First-principles data

[r2SCAN + spin-orbit coupling] C4H10Cl4S2Te (P21): spin splitting of the valence band = 6 meV, SOC-induced conduction-band spin splitting = 22 meV, linear spin-splitting coefficient of the conduction band = 0.15 eV Å
[r2SCAN] TaV₂B₄ (Immm): Fermi-level DOS including spin-orbit effects = 0.37 per eV per atom, spin-orbit-corrected cohesive energy E_coh = 6.79 eV atom⁻¹
[r2SCAN+rVV10] Cs₂GeOS₂ (C2/m): conduction-band effective mass = 0.47 m0
[r2SCAN+rVV10] K4U3S10 (I4mm): volume per atom = 28 Å3/atom
[r2SCAN+rVV10] HgCdTe2 (P-4m2): Te 5p PDOS per atom integrated over occupied states = 5.0, band center ε_5p − E_VBM of occupied Te states = -2.22 eV
[r2SCAN] NiAu₂Sn₄ (R3̄m): Im ε_inter at ħω = 0.5 eV = 83, Im ε_inter at ħω = 0.75 eV = 70, Im ε_inter at ħω = 1 eV = 50, Im ε_inter at ħω = 1.25 eV = 33, Im ε_inter at ħω = 1.5 eV = 28, Im ε_inter at ħω = 2 eV = 28
[r2SCAN] Ca₂InRuO₆ (C2/m): density of states effective mass for electrons = 1.5 m0, conduction band effective density of states N_c at 300 K = 4.4e+19 cm⁻³, energy separation to the next conduction band of the same spin = 0.22 eV, hole mass = 2.1 m0, effective hole mass for density of states calculations = 2.1 m0, effective density of states for holes at T = 300 K = 7.6e+19 cm⁻³
[r2SCAN+rVV10] PdIr₃Se₈ (C2/m), 193Ir Mössbauer effect: mean isomer shift δ with respect to metallic iridium = -0.35 mm/s
[r2SCAN+U+rVV10] BaCu₂MnCl₈ (C2/m): volume per atom = 25 Å3/atom
[r2SCAN+U] GdAg₂FeO₄ (P3̄m1): formation energy per atom = -1.7 eV atom⁻¹
[r2SCAN] Mn₂GaB₂ (Cmmm): B 2p PDOS per atom integrated over occupied states = 2.7, occupied B 2p band center relative to the Fermi level = -5.44 eV
[r2SCAN] LaZn2Ge2 (P4/nmm): L* (CIELAB colour) = 81, color coordinate a* = 0.00, CIELAB yellow-blue coordinate b* = 1, chroma (C*_ab) = 1